{"formula": "Y_Mo in free-standing monolayer 2H-MoS₂", "xc": "r2SCAN+rVV10", "remark": "a lower bound, as the guest's own compounds aren't counted; not checked against measurements", "neutral defect formation energy under Mo-rich conditions, with μ_Y referenced to hcp Y [eV]": 0.93, "neutral defect formation energy under S-rich conditions, with μ_Y referenced to hcp Y [eV]": -1.85}
{"formula": "single Al atom adsorbed on a suspended 2H-MoSe₂ monolayer", "xc": "DFT-HSE06", "remark": "depends on the cell's size; not checked against measurements", "formation energy for charge state q = 0, with μ_Al from face-centered cubic Al [eV]": 2.22}
{"formula": "an adatom of H on free-standing monolayer 1T-SnSe2", "xc": "DFT-HSE06", "remark": "depends on the cell's size; not checked against measurements", "formation energy for charge state q = 0, with H₂ gas as the source [eV]": 0.77}
{"formula": "a vacancy of Se in free-standing monolayer InSe", "xc": "rev-vdW-DF2", "remark": "not checked against measurements", "formation energy for q = 0 with μ_Se = E(bulk Se) [eV]": 2.01, "neutral-state formation energy at the In-rich chemical potential limit [eV]": 1.12, "neutral-state formation energy at the Se-rich chemical potential limit [eV]": 2.01}
{"formula": "Sb_Sn in free-standing puckered monolayer SnS", "xc": "r2SCAN+rVV10", "remark": "a lower bound, as the guest's own compounds aren't counted; not checked against measurements", "zero-charge defect formation energy, tin-rich growth conditions, solid Sb as reference phase [eV]": 1.48, "zero-charge defect formation energy, sulfur-rich growth conditions, solid Sb as reference phase [eV]": 0.71}
{"formula": "Sb_Ge in free-standing puckered monolayer GeSe", "xc": "r2SCAN+rVV10", "remark": "not checked against measurements", "formation energy when neutral (from solid Sb and diamond-structure Ge) [eV]": 0.90}
{"formula": "As substitutional at the S site of freestanding single-layer 1T-SnS₂", "xc": "DFT-HSE06", "remark": "a lower bound, as the guest's own compounds aren't counted; not checked against measurements", "zero-charge defect formation energy, tin-rich growth conditions, solid As as reference phase [eV]": 1.56, "zero-charge defect formation energy, sulfur-rich growth conditions, solid As as reference phase [eV]": 2.24}
{"formula": "Al_W in free-standing monolayer 2H-WSe₂", "xc": "r2SCAN+rVV10", "remark": "a lower bound, as the guest's own compounds aren't counted; not checked against measurements", "defect formation energy in the neutral charge state, W-rich limit, bulk fcc Al as the Al reservoir [eV]": 2.35, "defect formation energy in the neutral charge state, Se-rich limit, bulk fcc Al as the Al reservoir [eV]": 0.73}